First-principles data

formula	system	functional	remark	result
AsH$_{3}$ over Ir(111) partly covered by a (2×2) O adlayer of one-quarter monolayer in fcc threefold hollows	coverage 0.98 per nm², intact	r2SCAN+rVV10	-	substrate deformation energy E$_{def}$,sub 0.10 eV; adsorbate contribution to the deformation energy 0.17 eV; interaction energy of adsorbate and substrate frozen in their adsorbed geometries -2.10 eV; nonlocal dispersion contribution to the adsorption energy -0.32 eV; adsorption ΔZPE 0.10 eV; highest harmonic wavenumber of the adsorbate 2259 1/cm
SiHCl3 adsorbed on Si(100)-(2×1), with one H on each dimer atom	coverage 0.85 per nm², intact	r2SCAN+rVV10	-	substrate deformation energy E$_{def}$,sub 0.01 eV; adsorbate contribution to the deformation energy 0.00 eV; interaction energy of adsorbate and substrate frozen in their adsorbed geometries -0.31 eV; nonlocal dispersion contribution to the adsorption energy -0.24 eV; adsorption ΔZPE 0.01 eV; highest harmonic wavenumber of the adsorbate 2278 1/cm
SiH2(NMe2)2 adsorbed on bare Mo(110)	coverage 0.89 per nm², intact	r2SCAN+rVV10	-	substrate deformation energy E$_{def}$,sub 0.19 eV; adsorbate contribution to the deformation energy 1.82 eV; interaction energy of adsorbate and substrate frozen in their adsorbed geometries -5.52 eV; nonlocal dispersion contribution to the adsorption energy -0.74 eV
HF adsorbed on F-bearing α-quartz SiO$_{2}$(0001) (9.7 F per nm²)	coverage 0.70 per nm², intact	r2SCAN+rVV10	-	substrate deformation energy E$_{def}$,sub 0.04 eV; adsorbate contribution to the deformation energy 0.00 eV; interaction energy of adsorbate and substrate frozen in their adsorbed geometries -0.35 eV; nonlocal dispersion contribution to the adsorption energy -0.07 eV; adsorption ΔZPE 0.06 eV; highest harmonic wavenumber of the adsorbate 3940 1/cm
W(NtBu)2(NMe2)2 adsorbed on bare Ge(100), with buckled dimers (p(2×2))	coverage 0.39 per nm², intact	r2SCAN+rVV10	-	substrate deformation energy E$_{def}$,sub 0.56 eV; adsorbate contribution to the deformation energy 1.55 eV; interaction energy of adsorbate and substrate frozen in their adsorbed geometries -4.42 eV; nonlocal dispersion contribution to the adsorption energy -1.01 eV
zinc acetylacetonate Zn(acac)2 on hydroxylated α-Al$_{2}$O$_{3}$(0001) with 15.3 bridging OH per nm²	coverage 0.73 per nm², intact	r2SCAN+rVV10	-	substrate deformation energy E$_{def}$,sub 0.25 eV; adsorbate contribution to the deformation energy 0.90 eV; interaction energy of adsorbate and substrate frozen in their adsorbed geometries -3.14 eV; nonlocal dispersion contribution to the adsorption energy -0.89 eV
SiMe2(NMe2)2 adsorbed on Si0.5Ge0.5(100)-(2×1), with one Cl on each dimer atom	coverage 0.82 per nm², intact	r2SCAN+rVV10	the gap nearly closes, so it's sensitive to the cell and method; one random arrangement of the alloy	substrate deformation energy E$_{def}$,sub 0.00 eV; adsorbate contribution to the deformation energy 0.04 eV; interaction energy of adsorbate and substrate frozen in their adsorbed geometries -0.51 eV; nonlocal dispersion contribution to the adsorption energy -0.37 eV
H2O adsorbed on amorphous HfO2 with 6.7 OH per nm²	coverage 0.84 per nm², intact	r2SCAN+rVV10	one small patch, and a learned potential made the glass	substrate deformation energy E$_{def}$,sub 0.42 eV; adsorbate contribution to the deformation energy 0.03 eV; interaction energy of adsorbate and substrate frozen in their adsorbed geometries -1.41 eV; nonlocal dispersion contribution to the adsorption energy -0.16 eV; adsorption ΔZPE 0.13 eV; highest harmonic wavenumber of the adsorbate 3722 1/cm
Hf(NEtMe)4 adsorbed on bare RuO2(110)	coverage 0.85 per nm², intact	r2SCAN+rVV10	partly dissociated, with a bond stretched by over 18%; the slab's magnetism is unchecked; the slab's magnetism is probably much exaggerated; at best metastable, as a reacted form is lower in r2SCAN+rVV10	substrate deformation energy E$_{def}$,sub 0.94 eV; adsorbate contribution to the deformation energy 3.59 eV; interaction energy of adsorbate and substrate frozen in their adsorbed geometries -8.11 eV; nonlocal dispersion contribution to the adsorption energy -1.45 eV
N2O adsorbed on bare β-Ga2O3(010)	coverage 0.73 per nm², intact	r2SCAN+rVV10	the surface is metastable, as it has a lower form	substrate deformation energy E$_{def}$,sub 0.13 eV; adsorbate contribution to the deformation energy 0.03 eV; interaction energy of adsorbate and substrate frozen in their adsorbed geometries -0.86 eV; nonlocal dispersion contribution to the adsorption energy -0.17 eV; adsorption ΔZPE 0.04 eV; highest harmonic wavenumber of the adsorbate 2400 1/cm
GaEt3 adsorbed on bare TiN(111), ending in Ti	coverage 1.08 per nm², intact	r2SCAN+rVV10	the slab's magnetism is unchecked; the slab's magnetism is probably much exaggerated; at best metastable, as a reacted form is lower in r2SCAN+rVV10	substrate deformation energy E$_{def}$,sub 0.07 eV; adsorbate contribution to the deformation energy 0.72 eV; interaction energy of adsorbate and substrate frozen in their adsorbed geometries -3.44 eV; nonlocal dispersion contribution to the adsorption energy -0.72 eV
AlMe3 adsorbed on fluorinated anatase TiO2(001), with 4.7 terminal F per nm²	coverage 0.78 per nm², intact	r2SCAN+rVV10	the real surface's reconstruction is left out; at best metastable, as a reacted form is lower in r2SCAN+rVV10	substrate deformation energy E$_{def}$,sub 0.91 eV; adsorbate contribution to the deformation energy 0.73 eV; interaction energy of adsorbate and substrate frozen in their adsorbed geometries -3.12 eV; nonlocal dispersion contribution to the adsorption energy -0.45 eV